Calculated properties

Crystal, Case, Method, Remark, Initial-state Zn 1s core-level binding energy shift relative to the Zn average in the defect-free film [eV], Initial-state zinc 1s core-electron binding energy minus that of the same atom without the defect [eV]
"indium zinc oxide (amorphous, 1 In per 1 Zn)", "Zn atom (bonded to 3 O; to 4 O without the defect; 2.45 Å from the defect) at interstitial H (charge +1; as a hydroxyl; nearest metals Zn at 2.5 Å, In at 2.6 Å, In at 2.6 Å, In at 2.7 Å and In at 3.1 Å)", DFT-r2SCAN, "not checked against measurements; a learned potential made the glass; includes a lasting rearrangement of the glass; without the cell's charged background, about 0.2 eV higher per unit of positive charge; with the core hole its sign may differ", 0.56, 0.36
"indium zinc oxide (amorphous, 2 In per 1 Zn)", "Zn atom (bonded to 4 O; 3.52 Å from the defect) at an O vacancy holding two H (charge +2; as one H on metal and a hydroxyl; the missing O was bonded to 1 In and 2 Zn; nearest metals Zn at 1.7 Å, In at 2.1 Å, Zn at 2.5 Å, In at 3.4 Å and In at 3.5 Å)", DFT-r2SCAN, "not checked against measurements; a learned potential made the glass; without the cell's charged background, about 0.2 eV higher per unit of positive charge; with the core hole its sign may differ", -0.20, 0.10